Simulation summary

HSE06 on r²SCAN+rVV10 geometries run on O vacancy at the 180° domain wall on (010) in polar orthorhombic (Pca2₁) HfO2, DW type: tetragonal pattern conserved with no polar-layer offset, charge: +2, defect position in nonpolar parent cell: (0.25, 0.75, 0.25), site: 3-fold O, DW area per defect: 106 Å² (remark: not checked against measurements; uncorrected for its images' field, which can attract the wall) finished: energy difference between the two domains (absolute value) = 0.013 eV
r²SCAN on r²SCAN+rVV10 geometries run on InGaZnO4 in non-crystalline form, reaction In-O + H2O → In-OH + H-O of one molecule with one In-O bond, at one 2.09 Å bond picked as typical, with the attacked In bonded to 5 O, and the leaving O to 1 Ga, 1 Zn and 1 In at angles of 102° and 137° to the bond (remark: barely checked against measurements; a learned potential made the glass; other bonds change too; probably about 0.2 eV too low, to judge by coupled cluster on molecules; the search is unsure in glasses with a metal; the attacked bond doesn't fully break) finished: transition-state energy relative to the gas-phase molecule and pristine glass = 1.40 eV
r²SCAN with half a core hole run on In-Ga-Zn oxide (amorphous, 4:1:1 metal atomic ratio), O atom (neighbours Ga at 1.97 Å (which has 5 O), Zn at 2.12 Å (5 O), In at 2.19 Å (5 O), In at 2.23 Å (6 O)), quenched, defect-free, sample ID 4, 1 eV broadening applied, energy calibrant: measured ZnO peak (remark: such values missed their lab check; a learned potential made the glass) finished: O K-edge absorption onset at a cross section of 0.25 Mb = 531.43 eV, absorption-weighted mean photon energy ⟨E⟩ at the O K edge from 528 to 548 eV = 538.68 eV, photon energy of the 1st of 4 absorption maxima at the oxygen K edge = 532.7 eV, energy of the 2nd of 4 peaks in the O K-edge XANES = 535.6 eV, O K-edge absorption peak energy (3rd of 4 peaks) = 538.6 eV, O K-edge XANES peak energy (peak 4 of 4) = 544.4 eV
DFT-PBEsol run on coherent rutile TiO2/ZrO2 multilayer with periodic (101) stacking, 2/1 cation-layer stacking, stress-free P21/c structure, axes of ideal rutile, monodomain, clamped-cell response at 0 K (remark: the same calculation in r2SCAN+rVV10 missed its lab check; the rutile cell can't hold a distortion that may lower it; undoped rutile TiO2 comes out much too soft) finished: mean static relative permittivity = 121, out-of-plane static relative permittivity = 108, total (electronic + ionic) dielectric constant along a = 72.0, total (electronic + ionic) dielectric constant along b = 172, c-axis static dielectric constant = 119
DFT-PBEsol run on β-Si3N4(0001) with surface densities of 6.0 nm⁻² for NH2 and 6.0 nm⁻² for NH, band of the symmetric C-H stretch of CH3 bonded to N (mixed with the C-H stretch of CH3 bonded to N; 2 modes per cell) at the reacting site after the step N-H* + HfCp(NMe2)3 → N-Hf(C5H5)(NMe2)2* + HNMe2, cell area 1.5 nm² (remark: such values missed their lab check in r2SCAN+rVV10; the product may have lower forms) finished: intensity-weighted centroid of the harmonic frequencies = 2846 cm^-1
TASK on r²SCAN geometries run on germanium (space group Fd-3m) substitutionally doped with bismuth to 8.1×10²⁰ atoms/cm³ (1.85 atomic percent), periodically repeated neutral dopants, lattice constants fixed at the undoped r2SCAN values, no SOC, L-point conduction band edge (remark: not checked against measurements) finished: Γ-valley energy relative to the conduction band minimum in the undoped host = -0.077 eV, CBM-referenced energy of the pristine host's conduction valley at 0.81 of the Γ→X path = 0.439 eV
CCSD(T)//ωB97X-D3(BJ) run on the gas-phase dissociation GaCl2(OH2) → GaCl(OH2) + Cl (remark: not checked against measurements) finished: dissociation energy at 0 K = 2.27 eV
rev-vdW-DF2 run on SiBrI2* → SiI2* + Br* on Si-terminated TiSi(210) (b < c < a) (remark: not checked against measurements; a bond is so stretched that an adsorbate may be little more than its pieces) finished: reaction energy E_rxn, non-interacting separate adsorbates = -0.27 eV
DFT (LDA) run on anatase TiO2:Sn (1 Sn_Ti per 8 f.u.), film with 0% biaxial strain in the (101) plane, P-42m symmetry, ideal anatase crystal frame, single-domain state at constant strain and 0 K (remark: the same calculation in r2SCAN+rVV10 missed its lab check) finished: mean static relative permittivity = 40.6, through-thickness static relative permittivity = 45.9, total (electronic + ionic) dielectric constant along a = 49.4, total (electronic + ionic) dielectric constant along b = 49.4, c-axis static dielectric constant = 23.1
r²SCAN+rVV10 run on Al(100) + 12.6 Cl/nm² (adsorbed on the bare surface), reaction 1/2 Cl2(g) → Cl(surface), 1.27 nm² surface cell (remark: this method missed its lab check; a rebuilt layer, which a real surface needn't reach) finished: mean energy of reaction for building up this coverage from zero = -2.40 eV, mean ΔE_rxn from 9.4 nm⁻² up to this coverage = -2.41 eV
rev-vdW-DF2 run on reaction AlH(CH3)2F* + TaF4* → Al(CH3)2F* + TaHF4* on the Al-terminated Al3Ta(110) surface (remark: this method missed its lab check; no saddle, as the path falls straight to the products) finished: maximum energy along the proposed reaction path, relative to the separately adsorbed reactants = 0.35 eV
HSE06 ΔSCF on r²SCAN+rVV10 geometries run on bare Si(100), with buckled dimers (p(2×2)), Al atom (in CH3AlCl; bonded to C and Cl, and to 2 Si of the surface) of reacted AlMe2Cl (split into CH3AlCl (on Si) and CH3 (on Si)), coverage 0.85 per nm² (remark: not checked against measurements; other products may be lower) finished: Al 2p3/2 core-level shift with respect to Al bound to 2 C and Cl in gaseous dimethylaluminum chloride = -2.61 eV
r²SCAN + Landauer transport run on W/TaN/W sandwich with bcc (110) metal and a 7-plane, Ta-terminated B1 TaN(111) interlayer, bottom/middle/top, surface cell ratio 6:5:6, ε_max = 1.3%, in-plane rotation of close-packed rows between adjacent crystals 19° (lower interface), 19° (upper interface) (remark: this method missed its lab check on sharp joins of pure metals; an idealized interface) finished: area-normalized resistance = 2.93 fΩ m², R̄ = 70.7 %, Landauer G/A = 0.2412 ×10¹⁵ S/m²
HSE06 on r²SCAN geometries run on In-Ga-Zn oxide (amorphous, 2:1:2 metal atomic ratio), In atom (bonded to 6 O at 2.09 to 2.61 Å), quenched sample no. 3, free of defects (remark: such values missed their lab check, which had only other elements; a learned potential made the glass) finished: ¹¹⁵In quadrupolar coupling constant C_Q = -258 MHz
r²SCAN+rVV10 run on hydroxylated bixbyite Y2O3(111) surface bearing 3.1 bridging OH/nm², after 1.0 OH/nm² were substituted by Cl, reaction OH(surface) + HCl(g) → Cl(surface) + H2O(g), 1.94 nm² surface cell (remark: not checked against measurements) finished: mean energy of reaction for building up this coverage from zero = -1.08 eV, mean ΔE_rxn from 0.5 nm⁻² up to this coverage = -1.06 eV
rev-vdW-DF2 run on adsorbed SiHOC(CH3)(CHC(CH3)(O)) on Mo(110) finished: closest C(ads)–Mo(surf) contact = 2.22 Å, closest O(ads)–Mo(surf) contact = 2.11 Å, closest Si(ads)–Mo(surf) contact = 2.46 Å, max. C-C bond length (adsorbate) = 1.51 Å, max. C-O bond length (adsorbate) = 1.47 Å, adsorbate O–Si bond length = 1.90 Å
DFT-HSE06 run on diamond (C), Sb interstitial (Sb_{i}), lowest-energy structure on the migration pathway (remark: a rival form or path lies close; the same calculation in r2SCAN missed its lab check) finished: lowest principal elastic dipole moment at charge 0 (positive sign: defect expands the lattice) = 63.6 eV, second-largest principal component of the elastic dipole tensor for charge state 0 (positive if the defect expands the lattice) = 66.6 eV, maximum eigenvalue of the elastic dipole tensor Pij for q = 0 (positive = expansive) = 115.7 eV
r²SCAN+rVV10 run on Y-doped wurtzite Al0.67Sc0.33N with Y on 16.7% of cation sites, no applied stress, one SQS realization with cell contents Al24Sc16Y8N48 finished: Al effective coordination number = 3.9, mean Al bond length = 1.920 Å, Sc effective coordination number = 4.0, mean Sc bond length = 2.102 Å, Y effective coordination number = 4.1, mean Y bond length = 2.233 Å
PBEsol on rescaled r²SCAN geometries run on Nb in Im-3m, N at a vacancy trap site, N adjacent to 6 Nb (remark: not checked against measurements) finished: binding energy Eb between the vacancy and the N interstitial (zero-point vibrations omitted, positive if binding is favourable) = 0.30 eV, trapping energy of interstitial nitrogen at the vacancy (positive if trapping is favourable, including r2SCAN zero-point energy) = 0.30 eV
DFT-PBEsol run on (110) superlattice composed of the perovskites SrTiO3 and BaTiO3, 2/2 cation-layer stacking, stress-free (remark: not checked against measurements) finished: ΔE vs. 0.5 SrTiO3 (perovskite) + 0.5 BaTiO3 (perovskite) = 17.3 meV per formula unit
DFT-r2SCAN run on In-Ga-Zn oxide (amorphous, 2:1:1 metal atomic ratio), Zn atom (bonded to 5 O; 3.70 Å from the defect) at an O vacancy holding one H (charge -1; as H on metal; the missing O was bonded to 2 In and 1 Ga; nearest metals Ga at 1.5 Å, In at 1.7 Å, In at 2.3 Å, Ga at 3.8 Å and In at 3.9 Å) (remark: not checked against measurements; a learned potential made the glass; metals trap two of the electrons, and in HSE06 such forms are almost never as stable as charge +1; without the cell's charged background, about 0.2 eV higher per unit of positive charge; with the core hole its sign may differ) finished: Zn 1s XPS binding energy shift (initial-state approximation) referenced to the mean of all Zn sites in the defect-free film = -0.24 eV, initial-state Zn 1s core-level binding energy shift relative to the same atom in the defect-free structure = -0.20 eV
scalar-relativistic MP2 run on isolated system of one neutral hydrogen atom and one neutral osmium atom, lowest electronic state found, classical scattering, repulsive part of the potential, vs. center-of-mass energy (remark: not checked against measurements; less sure, as one determinant describes the pair poorly) finished: diffusion cross section at 1000 eV = 0.229 Å², diffusion cross section at 3000 eV = 0.0847 Å²
transition-state theory on r²SCAN+rVV10 run on amorphous SiO2 surface with an OH density of 4.1 nm⁻², (cyclopentadienyl)trimethoxohafnium adsorbed on a full inhibitor layer of bis(dimethylamino)dimethylsilane (bound by SiMe2(NMe2)2 + H* → SiC4H12N* + C2H7N; 2.1 per nm²), less one molecule per cell,, 1.45 nm² supercell (remark: not checked against measurements; one patch of a glass that a learned potential made; the reference layer relaxed to a lower form; the slab has a lower form; with estimated vibrations) finished: activation energy for molecular desorption from the Arrhenius equation at 250 °C = 0.77 eV, log10 of the prefactor of molecular desorption in s⁻¹ at 250 °C = 18.3, log10 k_des (k_des in s⁻¹) for desorption of the intact molecule at 150 °C = 9.1, log10 k_des (k_des in s⁻¹) for desorption of the intact molecule at 250 °C = 10.9, log10 k_des (k_des in s⁻¹) for desorption of the intact molecule at 350 °C = 12.1
rev-vdW-DF2//r²SCAN+rVV10 run on initially bare rutile TiO2(110), after adsorbing 3.5 HBr per nm², reaction HBr(g) → HBr(surface, split or whole), 1.15 nm² cell (remark: not checked against measurements; sensitive to the slab's thickness) finished: mean energy of reaction for building up this coverage from zero = -1.16 eV, mean ΔE_rxn from 2.6 nm⁻² up to this coverage = -0.95 eV
transition-state theory on ωB97M-V//PBE0-D3(BJ) with Lindemann falloff run on the gas-phase reaction W((CH3)3CN)2(N(CH3)2)2 → W((CH3)3CN)2(CH3NCH2) + HN(CH3)2 (remark: this method missed its lab check on main-group rates; the saddle lies below the separated products; a species has a lower, rearranged form) finished: log10(k_max / s⁻¹) at 300 °C in 100 Pa N2, with k_max an upper bound on the rate constant = -5.3
RPBE//rev-vdW-DF2 run on the reaction CHNC* → CH* + CN* on Ni-terminated δ-Ni2Si(100) (axes b < a < c) finished: transition-state energy relative to the adsorbed reactant = 0.85 eV
rev-vdW-DF2 run on bare Ru(0001), ordered monolayer of the phosphonic acid C12H11O3P (R-PO(OH)2 → RPO3H* + ½ H2, R = biphenyl-4-yl), 3.97 molecules per nm², 2 per cell (remark: this kind of calculation missed its lab check) finished: film thickness from the topmost atom of the uncoated substrate to the topmost atom of the monolayer, ignoring hydrogen = 11.4 Å
RPBE run on Cu substituting for Al at the Σ3 (112)[1-10] symmetric tilt grain boundary in L12 Al3Sc, one solute atom per 1.64 nm² (remark: not checked against measurements; the cut leaves faces that lie above the crystal's plain ones) finished: Rice-Wang ΔW_sep per solute, most favorable free-surface site on either side of the fracture (< 0 embrittling) = -0.23 eV
PBE0-D3(BJ) run on gaseous WF5Br finished: d(W-F), centre to ligand = 1.834 Å, d(W-Br), centre to ligand = 2.411 Å, IAO atomic charge at the W centre = 2.26 e, net Bader charge on the W center = 3.36 e
DFT-r2SCAN run on Si-terminated MnP-type NiSi(011) with a flat, clean surface, cut with its top layer 0.78 Å above the next (Ni) layer, primitive surface cell finished: first-to-second-layer spacing relaxation, Δd12 (contraction negative) = -1.6 %
r²SCAN-D4/SMD//B3LYP-D4 run on the aqueous cleavage of the Si-Si bond of SiH2(OH)-SiF3 (a cluster model of silicon) by HF2⁻, 3 further explicit waters, etchant at 1 mol/L, associative path (remark: this method missed its lab check) finished: G_rel of the reactant complex (RC) at 25 °C, with the infinitely separated reactants set to zero = 1.5 kJ/mol, activation free energy from the separated reactants to the first transition state (Si–F bond formation) at 25 °C = 19.9 kJ/mol, ΔG of the first intermediate (adduct) vs. separated reactants at 25 °C = 0.6 kJ/mol, G_rel of the second TS (Si–Si bond rupture, 25 °C, zero at the isolated reactants) = 17.1 kJ/mol, Gibbs energy of the 2nd intermediate with respect to the infinitely separated reactants at 25 °C (bond ruptured, new group attached to the centre) = 9.5 kJ/mol, ΔG‡ of TS3 for Si–F formation with H transfer at 25 °C, measured from the separated reactants = 26.0 kJ/mol
LAK on r²SCAN geometries run on In-Ga-Zn oxide (amorphous, 1:3:6 metal atomic ratio), Zn atom (bonded to 4 O; 2.63 Å from the defect) at interstitial H (charge -1; as H on metal; nearest metals Ga at 1.6 Å, Ga at 2.3 Å, Zn at 2.6 Å, Zn at 3.1 Å and Zn at 3.3 Å) (remark: such values missed their lab check; a learned potential made the glass; usually not the lowest form at this charge) finished: zinc-67 quadrupolar coupling C_Q = -17.4 MHz